Simulation summary

tetragonal MoSi2 (I4/mmm), random distribution of molybdenum vacancies, concentration 17% on the molybdenum sublattice, 5.8 per 100 sites overall by LDA on PBEsol geometries => density of states at the Fermi level 0.11 states/(eV atom)